With ωB97M-V/C-PCM//B3LYP-D4, we obtain for the attack of HF<sub>2</sub>⁻ on SiF<sub>3</sub>-OHf(OH)<sub>3</sub> (a cluster representing hafnium silicate) that breaks the Si–O bond in water (3 further explicit waters, etchant at 1 mol/L, an alternative to the lowest path found, associative path) (remark: this method missed its lab check; the metal has fewer neighbors than in many solids, so may react far more easily than its film; the metal may hold too few waters; forms with a further bridge, which can be much lower, were left out) a free energy of activation ΔG<sub>act</sub> (25 °C, max. rise from reactants or any prior minimum) of 55.6 kJ mol⁻¹.

Calculations on a substitutional manganese impurity at the zinc site in wurtzite ZnO (charge 0, spin 5/2, about C3v symmetry, nucleus: O with 4 Zn at 1.97 to 1.99 Å, 3.21 Å from the atom with the most spin) with DD-PBE0 on HSE06 geometries yield an isotropic hyperfine parameter a for ¹⁷O of -0.61 MHz, an axial component of the ¹⁷O hyperfine tensor, (A∥ − A<sub>iso</sub>)/2 of -0.39 MHz, a ¹⁷O quadrupole coupling constant of 0.13 MHz and a spin density integrated over the atom's Voronoi cell of 0.005 electrons.

With RPBE ΔSCF on r2SCAN+rVV10 geometries, we obtain for a surface Co atom (bonded to 9 Co, and to Cl of the adsorbate; level with the adsorbate-free surface's top heavy atom; one of 3 alike) beside the adsorbed product of the step WCl5 → WCl4* + Cl* on bare Co(0001) surface (coverage 1.19 per nm²) (remark: its lab check passed, but had no case like this; the program warned about the relaxation's electronic state; its calibration, in a metal, may not carry over; the product may have lower forms; about the mean of a spin-split line) an E<sub>B</sub>(Co 2p3/2) (E<sub>F</sub> = 0, calibrated to one experimental line) of 778.06 eV.

Calculations on a boron–vacancy defect pair (B<sub>Ge</sub>–V<sub>Si</sub>) in zinc-blende SiGe (an ordered alloy, charge -1, C3v symmetry) with HSE06 at r2SCAN's lattice (remark: the ground state's spin is unsure; another spin is lower in r2SCAN) yield an average distance between the defect B and its 3 neighbouring Si atoms in a supercell of 64 lattice sites sampled at a single k-point of 2.040 Å.

Calculations on oxygen-doped 2H-MoSe<sub>2</sub> (P63/mmc) at a doping level of 6.7×10²⁰ atoms/cm³ (2.08% Se-site substitution) (bulk layered crystal, periodic array of neutral dopants, at the undoped r2SCAN+rVV10 lattice, no spin-orbit coupling) with HSE06 on r2SCAN+rVV10 geometries (remark: this method missed its lab check) yield a theoretical doping-induced band gap change between the host-like band edges of -0.001 eV.

With LAK on r2SCAN geometries, we obtain for a Zn atom (bonded to 4 O; 3.19 Å from the defect) at an O vacancy (charge +2; the missing O was bonded to 1 Ga and 2 Zn; nearest metals Ga at 2.3 Å, Zn at 2.4 Å, Zn at 2.9 Å, Ga at 2.9 Å and Ga at 3.1 Å) in Ga-Zn-O in the amorphous phase (Ga:Zn at. ratio 1:1) (remark: such values missed their lab check; a learned potential made the glass) a ⁶⁷Zn C_Q of 10.9 MHz.

With r2SCAN+rVV10, we obtain for the reaction OMe* + H* → MeOH (ligand's removal by adsorbed hydrogen; following MeOH → OMe* + H*) on bare Pt(111) surface (1.07 nm² cell) (remark: its electronic state is in doubt) an E<sub>ZPE</sub>(TS) − E<sub>ZPE</sub>(initial state) of 0.01 eV and a zero-point correction to ΔE<sub>rxn</sub>, to the separated products of 0.15 eV.

Calculations on a bilayer of ZrSSe (S-Zr-Se from the bottom) on SnSe2 midway between AbC AbC and AbC BcA stacking (sites lettered from the bottom, anions in capitals, strained to a common lattice) with r2SCAN+rVV10 (remark: not checked against measurements) yield an interlayer sliding energy measured from the AbC AbC registry of 19.87 meV per unit cell, a vertical distance between the nearest atomic planes of adjacent layers of 3.221 Å and an electrostatic potential difference (vacuum above minus vacuum below) of -90.6 mV.

With PBE0-D3(BJ)/SMD//B3LYP-D4 with no outer waters, we obtain for the aqueous conversion of [Sn(NH3)(H2O)4]²⁺ (roughly square pyramidal, singlet) to [Sn(NH3)(H2O)5]²⁺ (pentagonal pyramidal, singlet) (balanced by liquid water) (remark: not checked against measurements) a standard-state Gibbs free energy change (25 °C) of 6.2 kJ mol⁻¹.

With B3LYP-D4/C-PCM, we obtain for the fourth intermediate in the aqueous cleavage of the Si-N bond of Si(OSiH3)2(NH2)-NHSiH3 (a cluster model of silicon oxynitride) by F⁻ with NH4⁺ (3 further explicit waters, etchant at 1 mol/L, its parts already together, associative path; at this point: adduct) an internuclear distance of the scissile Si–N bond to the leaving group of 1.836 Å, a length of the new Si-F bond of 1.731 Å and an angle θ between the newly formed bond and the bond to the leaving group (LG) of 89 degrees.

Calculations on O-site F in amorphous In-Zn mixed oxide ([In]:[Zn] = 1:3) (at an O site originally bonded to Zn at 1.95 Å, Zn at 2.00 Å, Zn at 2.03 Å, In at 2.05 Å) with DD-PBE0 (remark: a learned potential made the glass; not checked against measurements; one site in one model; includes a lasting rearrangement of the glass) yield a Fermi level, counted upwards from the conduction band minimum, at which the ion takes two electrons and parts into a neutral O vacancy and a distant ion (charge +1) of 0.27 eV.

With r2SCAN on HSE06 geometries, we obtain for a carbon–magnesium defect pair (C<sub>N</sub>–Mg<sub>B</sub>) in cubic BN (charge +1, spin 1/2, about C1 symmetry, nucleus: N with 3 B at 1.50 to 1.52 Å and 1 Mg at 1.86 Å, 2.91 Å from the atom with the most spin) (remark: probably depends on the cell's size) a ¹⁴N quadrupole coupling constant e²qQ/h of -2.69 MHz and a spin density integrated over the atom's Voronoi cell of 0.057 electrons.

With r2SCAN meta-GGA, we obtain for an O atom (bonded to 1 Ga and 2 Zn; 3.56 Å from the defect) at interstitial H (charge +1; as a hydroxyl; nearest metals Zn at 2.3 Å, Zn at 2.5 Å, Ga at 2.6 Å, Zn at 2.8 Å and Zn at 2.9 Å) in Ga-Zn-O in the amorphous phase (Ga:Zn at. ratio 1:2) (remark: such values missed their lab check; a learned potential made the glass) a ¹⁷O NMR quadrupolar coupling parameter C_Q of 4.72 MHz and a quadrupolar asymmetry of 0.67.

Calculations on the reaction InMe3 → InMe2* + Me* (dissociative adsorption) on bare TiN(100) (1.16 nm² cell) with RPBE//r2SCAN+rVV10 (remark: not checked against measurements) yield an adsorption energy of the reactant before it reacts (negative values mean binding) of 0.17 eV, an energy change on going from the separated reactants to the product of 0.76 eV and a reaction energy at the most stable site found, from separated reactants to product of 0.54 eV.

With HSE06 hybrid DFT, we obtain for a-InGaZnO (In:Ga:Zn = 2:3:1) with one O atom replaced by F (mean over 3 sites with 2 In + 1 Ga around the defect's anion) (remark: a learned potential made the glass; not checked against measurements; a lower hop is often missed; one hop doesn't show how mobile it is) a minimum single-hop activation energy for F migration, q = +1 of 1.15 eV.

Calculations on fluorine-modified α-Al<sub>2</sub>O<sub>3</sub>(1-102) (4.1 O/nm² of the bare surface replaced, each by 2 F) (1.22 nm² cell) with r2SCAN+rVV10 (remark: a rebuilt layer, which a real surface needn't reach; from a provisional projection) yield a mean ICOHP per F-Al bond, added F with 2 Al neighbors of -5.06 eV and a mean fluorine–aluminum bond order (ICOBI) for added fluorine bound to 2 Al of 0.37.

With r2SCAN ΔSCF on HSE06 geometries, we obtain for an N atom (bonded to 4 Ga at 1.94 to 1.99 Å; 3.1 Å from the defect's centre; 6.0 Å into the GaN from the interface at the N face (000-1) of GaN) at an N vacancy (charge 0; spin moment 1 μB; 6.0 Å into the GaN from the interface at the N face (000-1) of GaN) in a stack of Si3N4 on the polar faces of GaN (remark: atoms' shifts narrowly missed their lab check; one small model of the interface; the mean of any spin-split line) a N 1s chemical shift relative to the same atom in the absence of the defect of -0.01 eV.

With r2SCAN + T-matrix and Boltzmann transport, we obtain for C on N's site in wurtzite AlN in P63mc (charge +5, C relaxed off the site, like an interstitial beside a vacancy, no free-carrier scattering, 1e20 defects/cm³, averaged over directions) (remark: this method missed its lab check on dopants that give free carriers; the defect's scattering is probably a little low) a reduction in lattice thermal conductivity at 300 K of 72 % and an added lattice thermal resistivity Δ(1/κ<sub>L</sub>) at 300 K of 7.3 m K/kW.

With r2SCAN meta-GGA, we obtain for a Zn atom (neighbours O at 1.90, 1.93, 2.01 and 2.13 Å; nearest metal Ga at 2.96 Å; 6.19 Å from the defect) at an O vacancy holding one H (charge 0; as H on metal; the missing O was bonded to 1 In and 2 Ga; nearest metals Ga at 1.8 Å, Ga at 2.3 Å, Ga at 3.1 Å, In at 3.4 Å and Ga at 3.5 Å) in amorphous multicomponent oxide with In, Ga and Zn cations in a mole ratio of 1:2:1 (remark: not checked against measurements; a learned potential made the glass; the isotropic part lacks core polarization; this form is never the stable one in HSE06) a zinc-67 isotropic hyperfine constant of 12.6 MHz, a smallest-magnitude principal value of the ⁶⁷Zn hyperfine tensor of 11.3 MHz, an intermediate-magnitude principal value of the ⁶⁷Zn hyperfine tensor of 12.1 MHz and a principal ⁶⁷Zn HFCC (largest in magnitude) of 14.3 MHz.

With RPBE//rev-vdW-DF2, we obtain for the dissociation of adsorbed CCF<sub>3</sub> into adsorbed CCF<sub>2</sub> and F on Ir(100) a forward activation barrier from the adsorbed reactant of 1.16 eV.

Calculations on bare SrO-terminated tetragonal SrTiO<sub>3</sub>(001) after adsorption of 2.5 HF per nm² (1.21 nm² cell) with r2SCAN+rVV10 (remark: from a provisional projection) yield a mean ICOHP per F-Sr bond, added F with 2 Sr neighbors of -0.97 eV and a mean fluorine–strontium bond order (ICOBI) for added fluorine bound to 2 Sr of 0.11.

Calculations on the reaction Al(C2H5)3* → Al(C2H5)2* + C2H5* on Al/Ni-terminated NiAl(110) precovered with 3.0 Me-amd per nm² (1.64 nm² cell, Me-amd: N,N'-dimethylacetamidinate) with RPBE//rev-vdW-DF2 (remark: the barrier may be too high, as the path starts above the reactants' lowest state; it binds differently on the clean surface; the clean surface's cell may differ in width) yield a ΔE<sub>a</sub>,app (covered − clean), with gas-phase reference states of 4.60 eV.

With CCSD(T)//ωB97X-D3(BJ), we obtain for the gas-phase abstraction Al(CH3)2Cl + NH2 → Al(CH2)(CH3)Cl + NH3 (remark: the same calculation in ωB97M-V missed its lab check on activation energies) a ΔH‡ (298 K, doublet path, vs. separated reactants) of -33.0 kJ mol⁻¹.

Calculations on the reaction Cu(hfac)(vtms)(g) + [Al(N(CH3)2)3]2(g) → CuAl(s) + Al(N(CH3)2)2(hfac)(g) + vtms(g) + 2 HN(CH3)2(g) + 2 CH3NCH2(g) (hfac: hexafluoroacetylacetonate, vtms: vinyltrimethylsilane, SiC5H12) with optB88-vdW//rev-vdW-DF2 (remark: this method missed its lab check, putting depositions too far uphill) yield an electronic reaction energy ΔE<sub>r</sub> of 3.31 eV, a thermodynamic driving force as ΔG of reaction at 200 °C, each gas at 1 bar of -0.33 eV, a thermodynamic driving force as ΔG of reaction at 300 °C, each gas at 1 bar of -1.02 eV and a thermodynamic driving force as ΔG of reaction at 400 °C, each gas at 1 bar of -1.72 eV.